Computed values

- intermetallic Ru<sub>3</sub>Ni [P-6m2, no. 187]: DFT-PBEsol (remark: without LO-TO splitting) highest Γ-point phonon frequency 283 cm-1
- Ti<sub>4</sub>GeSi [P4/mcc, no. 124]: DFT-PBEsol (remark: without LO-TO splitting) highest Γ-point phonon frequency 427 cm-1
- intermetallic FeCo<sub>3</sub>Pt [P2<sub>1</sub>/m, no. 11]: EAM (force field) (remark: without LO-TO splitting) highest Γ-point phonon frequency 287 cm-1
- intermetallic FeCo<sub>2</sub>Pt<sub>5</sub>Ni<sub>2</sub> [P4/mmm, no. 123]: EAM (force field) (remark: without LO-TO splitting) highest Γ-point phonon frequency 244 cm-1
- Hg<sub>3</sub>STe<sub>2</sub> [I-4m2, no. 119]: DFT-PBEsol (remark: without LO-TO splitting) highest Γ-point phonon frequency 211 cm-1
- Ta8Pd [I4/mmm]: MACE-MPA-0 (machine-learned potential) (remark: without LO-TO splitting) highest Γ-point phonon frequency 151 cm-1
- intermetallic Ba<sub>2</sub>Rh [P-3m1, no. 164]: DFT-PBEsol (remark: without LO-TO splitting) highest Γ-point phonon frequency 106 cm-1
- intermetallic Fe<sub>3</sub>CoNi [R3m, no. 160]: DFT-PBEsol (remark: not the ground state; without LO-TO splitting) highest Γ-point phonon frequency 319 cm-1
- Hf<sub>10</sub>Ga<sub>6</sub>N (hafnium gallium nitride) [P-31m, no. 162]: MACE-MPA-0 (machine-learned potential) (remark: without LO-TO splitting) highest Γ-point phonon frequency 340 cm-1
- intermetallic ZrTiSn [P4/nmm, no. 129]: PET-OMAD-S (machine-learned potential) (remark: without LO-TO splitting) highest Γ-point phonon frequency 269 cm-1
- intermetallic IrCo<sub>2</sub>AgAl<sub>4</sub> [R-3m, no. 166]: DFT-PBEsol (remark: without LO-TO splitting) highest Γ-point phonon frequency 339 cm-1
- intermetallic ZrNbSn [I4/mmm, no. 139]: MACE-MPA-0 (machine-learned potential) (remark: without LO-TO splitting) highest Γ-point phonon frequency 211 cm-1
- CuAl<sub>2</sub>Se<sub>4</sub> (copper aluminum selenide) [I-42m, no. 121]: DFT-PBEsol (remark: without LO-TO splitting) highest Γ-point phonon frequency 393 cm-1
- Mg<sub>3</sub>MoN<sub>3</sub> (magnesium molybdenum nitride) [Cmcm, no. 63]: DFT-PBEsol (remark: without LO-TO splitting) highest Γ-point phonon frequency 784 cm-1
- intermetallic Ti<sub>2</sub>TaNi [P4/mmm, no. 123]: DFT-PBEsol (remark: doubtful: it relaxed to a cell whose proportions differ from the given one's by over 8%; without LO-TO splitting) highest Γ-point phonon frequency 264 cm-1
- Ag3Cu7 [Pmmm]: PET-OMAD-S (machine-learned potential) (remark: without LO-TO splitting) highest Γ-point phonon frequency 242 cm-1